Formula; Functional; Eckart tunnelling correction κ for the highest-energy TS at 100 °C; Eckart tunnelling correction κ for the highest-energy TS at 200 °C; Eckart tunnelling correction κ for the highest-energy TS at 300 °C; Eckart tunnelling correction κ for the highest-energy TS at 400 °C
reaction Pt(CH3)2(CO)2(g) + Si2H6(g) → Pt(SiH3)(CH3)(CO)2(g) + SiH3CH3(g); ωB97M-V//ωB97X-D3(BJ); 1; 1; 1; 1